Simulation summary

With TASK, we obtain for a vanadium-for-tellurium substitution in Na2SiTeO6 in R3 (1 in 4) a total magnetization of the cell of 0.995 μB and a max. atomic spin moment m_s of 0.173 μB. Calculations on a lutetium-for-molybdenum substitution (LuMo) in wolframite-type NiMoO4 (1 in 8) with r2SCAN meta-GGA (remark: not the ground state) yield a total magnetization of the cell of 13 μB and a max. atomic spin moment m_s of 1.612 μB. With r2SCAN meta-GGA, we obtain for a phosphorus-for-tellurium substitution (PTe) in Cd2HgS2Te in I-4m2 (1 in 5) (remark: doubtful) a total magnetization of the cell of 0.500 μB and a max. atomic spin moment m_s of 0.128 μB. Calculations on a neutral titanium monovacancy (VTi) (site 2 of 2) in HfTi2O6 in Cm (36-atom cell) with r2SCAN meta-GGA yield a total magnetization of the cell of 2 μB and a max. atomic spin moment m_s of 0.726 μB. Calculations on a rhenium-for-magnesium substitution (ReMg) in MgO2 in Pa-3 (1 in 8) with EV93 (remark: doubtful: the moment doesn't fit the electron count, so bands are partly filled on this k-mesh) yield a total magnetization of the cell of 0.739 μB and a max. atomic spin moment m_s of 0.580 μB. With r2SCAN meta-GGA, we obtain for Cu substituting for Mg (site 1 of 3) in Mg3Ga2SnO8 in Cm (1 in 6) a total magnetization of the cell of 1 μB and a max. atomic spin moment m_s of 0.708 μB. Calculations on a sodium-for-rubidium substitution (NaRb) in Rb2LiCrBr6 in P-3m1 (1 in 6) with DFT (PBEsol) yield a total magnetization of the cell of 9 μB and a max. atomic spin moment m_s of 2.854 μB. Calculations on a mercury-for-gallium substitution (HgGa) (next to 4 As) in Ga3Al3P4As2 in P-4m2 (1 in 12) with WC (remark: doubtful) yield a total magnetization of the cell of 0.004 μB and a max. atomic spin moment m_s of 0.000 μB. Calculations on neutral nickel on the cobalt site (NiCo) (6-fold site) in NiCo2O4 in Imma (28-atom cell) with HSE06 hybrid DFT (remark: doubtful) yield a total magnetization of the cell of 7 μB and a max. atomic spin moment m_s of 2.693 μB. With r2SCAN meta-GGA, we obtain for a zirconium-for-magnesium substitution (ZrMg) in antifluorite Mg2Ge in Fm-3m (1 in 16) (remark: doubtful: the moment doesn't fit the electron count, so bands are partly filled on this k-mesh) a total magnetization of the cell of 1.63 μB and a max. atomic spin moment m_s of 0.598 μB. Calculations on the neutral hydrogen self-interstitial (H_i) in CsHSe in P-1 (36-atom cell) with DFT (PBEsol) yield a total magnetization of the cell of 1 μB and a max. atomic spin moment m_s of 0.249 μB. Calculations on Bi substituting for Mn in MnO in R-3m (under -3.6% of biaxial strain in the (0001) plane, 1 in 14) with DFT-LDA (remark: doubtful: the moment doesn't fit the electron count, so bands are partly filled on this k-mesh) yield a total magnetization of the cell of 4.541 μB and a max. atomic spin moment m_s of 4.483 μB. With DFT (PBEsol), we obtain for Si substituting for P in LaH6P3O12 in P3 (1 in 9) (remark: doubtful: the cell isn't fully relaxed) a total magnetization of the cell of 1 μB and a max. atomic spin moment m_s of 0.256 μB. Calculations on Bi substituting for Te in K3NbSe2Te2 in Fmm2 (1 in 8) with mBEEF yield a total magnetization of the cell of 0.999 μB and a max. atomic spin moment m_s of 0.358 μB. Calculations on Ge substituting for V in scheelite-type LuVO4 in I41/a (1 in 4) with r²SCAN+D3(BJ)-ATM yield a total magnetization of the cell of 1 μB and a max. atomic spin moment m_s of 0.127 μB. With DFT (PBEsol), we obtain for an iridium-for-zirconium substitution (IrZr) in K2NiF4-type Ba2ZrO4 (1 in 5) a total magnetization of the cell of 1 μB and a max. atomic spin moment m_s of 0.478 μB. Calculations on a neutral N vacancy (site 9 of 9) in BiN9 in P-1 (40-atom cell) with optB88-vdW yield a total magnetization of the cell of 1 μB and a max. atomic spin moment m_s of 0.342 μB. Calculations on a magnesium-for-aluminum substitution (MgAl) (site 2 of 3) in InAl6N7 in Imm2 (8.33% Mg) with r2SCAN meta-GGA yield a total magnetization of the cell of 1 μB and a max. atomic spin moment m_s of 0.228 μB. Calculations on a bismuth-for-selenium substitution (BiSe) in SrLaAsSe in R3m (1 in 7) with optB88-vdW (remark: doubtful) yield a total magnetization of the cell of 0.300 μB and a max. atomic spin moment m_s of 0.059 μB. With r2SCAN meta-GGA, we obtain for neutral aluminum on the phosphorus site (AlP) (site 3 of 8) in ordered Ga0.125Al0.875P in P3m1 (48-atom cell) a total magnetization of the cell of 2 μB and a max. atomic spin moment m_s of 0.324 μB. With r²SCAN+D3(BJ), we obtain for a bismuth-for-germanium substitution (BiGe) in HfTi2GeO8 in Pmm2 (1 in 4) a total magnetization of the cell of 1 μB and a max. atomic spin moment m_s of 0.149 μB. With DFT (PBEsol), we obtain for a neutral gallium monovacancy (VGa) in CaGa2O4 in Fd-3m (28-atom cell) a total magnetization of the cell of 3 μB and a max. atomic spin moment m_s of 0.404 μB. With HSE12, we obtain for a neutral Np vacancy in NpOS in P4/nmm (24-atom cell) a total magnetization of the cell of 17 μB and a max. atomic spin moment m_s of 2.548 μB. With PBEsol+SOC, we obtain for a gallium-for-phosphorus substitution (GaP) in Mg2PN3 in Cmc2_1 (1 in 6) (remark: doubtful: the moment doesn't fit the electron count, so bands are partly filled on this k-mesh) a total magnetization of the cell of 1.646 μB, a max. atomic spin moment m_s of 0.235 μB and a largest orbital moment magnitude on any atom of 0.001 μB. With DFT (PBEsol), we obtain for an iron-for-gallium substitution (FeGa) in chalcopyrite AgGaS2 (1 in 8) a total magnetization of the cell of 5 μB and a max. atomic spin moment m_s of 3.366 μB. With r²SCAN-L, we obtain for a bismuth-for-gadolinium substitution (BiGd) in hexagonal Gd2O3 (1 in 12) a total magnetization of the cell of 77 μB and a max. atomic spin moment m_s of 6.735 μB. With DFT (PBEsol), we obtain for a ruthenium-for-silicon substitution (RuSi) in Ba3SiO5 in I4/mcm (1 in 4) a total magnetization of the cell of 2 μB. Calculations on a sulfur-for-carbon substitution (SC) (6-fold site) in Al6C3N2 in R-3m (1 in 12) with mBEEF (remark: doubtful) yield a total magnetization of the cell of 0.446 μB and a max. atomic spin moment m_s of 0.013 μB. With BEEF-vdW, we obtain for Sc substituting for Ba in 2H-BaNiO3 in P63/mmc (1 in 6) a total magnetization of the cell of 0.999 μB and a max. atomic spin moment m_s of 0.703 μB. Calculations on a gold-for-germanium substitution (AuGe) in orthorhombic CuGeO3 in Pmma (1 in 6) with SCAN+rVV10 (remark: not the ground state; doubtful: the cells may be in different spin or electronic states, so their differences needn't come from the stated change) yield a total magnetization of the cell of 3.001 μB. Calculations on Na on the Sc site (site 1 of 2) in yttrium scandium oxide Y3ScO6 in R-3, #148 (1 of 4 replaced) with r²SCAN+rVV10 yield a total magnetization of the cell of 2 μB and a max. atomic spin moment m_s of 0.201 μB. With DFT (PBEsol), we obtain for a germanium-for-phosphorus substitution (GeP) in Fe2P2O7 in C2/m (1 in 6) a total magnetization of the cell of 25 μB and a max. atomic spin moment m_s of 3.602 μB.